| compound | system | method | remark | Br–In stretching force constant for the 4 nearest In neighbors [eV/Å²] |
|---|---|---|---|---|
| InAs (indium monoarsenide) | bromine substitutional on arsenic, defect charge of +2 | DFT (r2SCAN) | the host's gap nearly or wholly closes in this functional | 0.3 |